Simulation summary

HSE06 on r2SCAN geometries gives an O atom (bonded to 4 In at 2.15 to 2.22 Å) in amorphous indium-gallium oxide (3:1 In:Ga) (pristine, quenched model 5) (remark: such values missed their lab check; a learned potential made the glass) a ¹⁷O quadrupole coupling C_Q (eQV_zz/h) of -1.89 MHz.

r²SCAN predicts that an O atom (bonded to 1 In and 3 Zn; 2.93 Å from the defect) at an O vacancy holding one H (charge +1; as H on metal; the missing O was bonded to 2 In and 2 Zn; nearest metals Zn at 1.9 Å, In at 2.1 Å, In at 2.2 Å, Zn at 2.7 Å and Zn at 3.4 Å) in amorphous indium-zinc oxide (1:2 In:Zn) (remark: such values missed their lab check; a learned potential made the glass; includes a lasting rearrangement of the glass) has a ¹⁷O quadrupole coupling C_Q (eQV_zz/h) of -2.09 MHz and an electric-field-gradient (EFG) asymmetry η of 0.68.

r²SCAN predicts that an O atom (bonded to 1 In and 2 Ga at 1.89 to 2.06 Å) in amorphous indium-gallium oxide (1:2 In:Ga) (pristine, quenched model 3) (remark: such values missed their lab check; a learned potential made the glass) has a ¹⁷O quadrupole coupling C_Q (eQV_zz/h) of 4.59 MHz and an electric-field-gradient (EFG) asymmetry η of 0.59.

r²SCAN predicts that an O atom (bonded to 3 Ga at 1.83 to 1.89 Å) in amorphous oxide with a metal composition of In:Ga:Zn = 3:2:1 (pristine, quenched model 5) (remark: such values missed their lab check; a learned potential made the glass) has a ¹⁷O quadrupole coupling C_Q (eQV_zz/h) of 5.18 MHz and an electric-field-gradient (EFG) asymmetry η of 0.18.

r²SCAN predicts that an O atom (bonded to 2 In, 1 Ga and 1 Zn; 3.93 Å from the defect) at interstitial H (charge -1; as a hydroxyl; nearest metals Ga at 2.3 Å, In at 2.7 Å, Zn at 2.7 Å, In at 2.9 Å and In at 3.0 Å) in amorphous oxide with a metal composition of In:Ga:Zn = 2:1:3 (remark: such values missed their lab check; a learned potential made the glass; the structure isn't a minimum in HSE06; it may ionize in a larger cell; metals trap two of the electrons, and in HSE06 such forms are almost never as stable as charge +1) has a ¹⁷O quadrupole coupling C_Q (eQV_zz/h) of -2.06 MHz and an electric-field-gradient (EFG) asymmetry η of 0.89.

r²SCAN predicts that an O atom (bonded to 2 In and 2 Zn; 3.56 Å from the defect) at interstitial H (charge -1; as H on metal; nearest metals In at 1.8 Å, In at 2.1 Å, In at 2.4 Å, Zn at 3.0 Å and Zn at 3.1 Å) in amorphous In-Zn oxide (In:Zn = 2:1) (remark: such values missed their lab check; a learned potential made the glass; usually not the lowest form at this charge) has a ¹⁷O quadrupole coupling C_Q (eQV_zz/h) of -2.31 MHz and an electric-field-gradient (EFG) asymmetry η of 0.86.

LAK on r2SCAN geometries gives an O atom (bonded to 3 Ga; 3.12 Å from the defect) at an O vacancy (charge 0; the missing O was bonded to 1 In and 2 Ga; nearest metals Ga at 1.5 Å, In at 1.6 Å, Ga at 2.6 Å, Ga at 3.3 Å and In at 3.4 Å) in amorphous indium-gallium oxide (1:1 In:Ga) (remark: such values missed their lab check; a learned potential made the glass) a ¹⁷O quadrupole coupling C_Q (eQV_zz/h) of 4.32 MHz.

LAK on r2SCAN geometries predicts that an O atom (bonded to 1 In and 3 Ga; 2.90 Å from the defect) at an O vacancy with one H 2.9 Å away (charge -1; as H on metal; the missing O was bonded to 1 In and 2 Ga; the metals nearest to the vacant site are Ga at 1.4 Å, Ga at 1.6 Å, In at 2.2 Å, Ga at 2.8 Å and Ga at 3.5 Å) in amorphous oxide with a metal composition of In:Ga:Zn = 2:3:1 (remark: such values missed their lab check; a learned potential made the glass; metals trap two of the electrons, and in HSE06 such forms are almost never as stable as charge +1) has a ¹⁷O quadrupole coupling C_Q (eQV_zz/h) of 3.24 MHz.

r²SCAN predicts that an O atom (bonded to 2 Ga and 1 Zn at 1.80 to 1.98 Å) in amorphous gallium-zinc oxide (5:1 Ga:Zn) (pristine, quenched model 5) (remark: such values missed their lab check; a learned potential made the glass) has a ¹⁷O quadrupole coupling C_Q (eQV_zz/h) of -5.31 MHz and an electric-field-gradient (EFG) asymmetry η of 0.81.

LAK on r2SCAN geometries gives an O atom (bonded to 2 Ga and 1 Zn; 1.53 Å from the defect) at interstitial H (charge +1; as a hydroxyl; nearest metals Zn at 2.3 Å, Ga at 2.3 Å, Zn at 2.4 Å, Ga at 2.6 Å and Ga at 2.6 Å) in amorphous gallium-zinc oxide (1:1 Ga:Zn) (remark: such values missed their lab check; a learned potential made the glass) a ¹⁷O quadrupole coupling C_Q (eQV_zz/h) of 3.32 MHz.

HSE06 on r2SCAN geometries gives an O atom (bonded to 4 Zn at 1.91 to 2.05 Å) (the lower in coupling of 2 such) in amorphous gallium-zinc oxide (1:5 Ga:Zn) (pristine, quenched model 6) (remark: such values missed their lab check; a learned potential made the glass) a ¹⁷O quadrupole coupling C_Q (eQV_zz/h) of 1.73 MHz.

LAK on r2SCAN geometries predicts that an O atom (bonded to 2 Ga; 3.86 Å from the defect) at interstitial H (charge +1; as a hydroxyl; nearest metals Ga at 2.5 Å, Ga at 2.6 Å, In at 2.7 Å, Ga at 3.2 Å and Ga at 3.4 Å) in amorphous In-Ga oxide (In:Ga = 1:5) (remark: such values missed their lab check; a learned potential made the glass; includes a lasting rearrangement of the glass) has a ¹⁷O quadrupole coupling C_Q (eQV_zz/h) of -7.03 MHz.

r²SCAN gives an O atom (bonded to 3 In; 2.94 Å from the defect) at an O vacancy with one H 3.4 Å away (charge -1; as H on metal; the missing O was bonded to 1 In, 1 Ga and 2 Zn; the metals nearest to the vacant site are In at 1.4 Å, In at 2.1 Å, In at 2.1 Å, Zn at 3.0 Å and Ga at 3.4 Å) in amorphous In-Ga-Zn oxide (In:Ga:Zn = 4:2:3) (remark: such values missed their lab check; a learned potential made the glass; metals trap two of the electrons, and in HSE06 such forms are almost never as stable as charge +1) a ¹⁷O quadrupole coupling C_Q (eQV_zz/h) of 4.48 MHz and an electric-field-gradient (EFG) asymmetry η of 0.29.

HSE06 on r2SCAN geometries predicts that an O atom (bonded to 4 In; 3.55 Å from the defect) at an O vacancy (charge +2; the missing O was bonded to 3 In and 1 Zn; nearest metals In at 2.2 Å, In at 2.4 Å, In at 2.4 Å, Zn at 2.9 Å and Ga at 3.5 Å) in amorphous oxide with a metal composition of In:Ga:Zn = 2:1:1 (remark: such values missed their lab check; a learned potential made the glass; includes a lasting rearrangement of the glass) has a ¹⁷O quadrupole coupling C_Q (eQV_zz/h) of -2.06 MHz.

LAK on r2SCAN geometries gives an O atom (bonded to 4 Zn; 2.59 Å from the defect) at an O vacancy holding one H (charge +1; as H on metal; the missing O was bonded to 4 Zn; nearest metals Zn at 1.9 Å, Zn at 2.0 Å, Zn at 2.2 Å, Zn at 2.3 Å and Zn at 2.7 Å) in amorphous indium-zinc oxide (1:5 In:Zn) (remark: such values missed their lab check; a learned potential made the glass) a ¹⁷O quadrupole coupling C_Q (eQV_zz/h) of -2.90 MHz.

HSE06 on r2SCAN geometries predicts that an O atom (bonded to 2 In and 1 Ga at 1.87 to 2.12 Å) in amorphous In-Ga oxide (In:Ga = 2:1) (defect-free, quenched sample 3) (remark: such values missed their lab check; a learned potential made the glass) has a ¹⁷O quadrupole coupling C_Q (eQV_zz/h) of 5.17 MHz.